{"compound": "MoVF6", "space_group": "R-3, no. 148", "system": "+2.25% uniaxial strain along [11-20], other dimensions held", "method": "MACE-MPA-0 (machine-learned potential)", "strain-induced change in total energy [meV/atom]": 1.615, "uniaxial stress (tension positive) [GPa]": 1.553}
{"compound": "MoWS3Se", "space_group": "P3m1, no. 156", "system": "+3.6% uniaxial strain along [0001], other dimensions held", "method": "LDA", "strain-induced change in total energy [meV/atom]": 2.433, "uniaxial stress (tension positive) [GPa]": 1.339}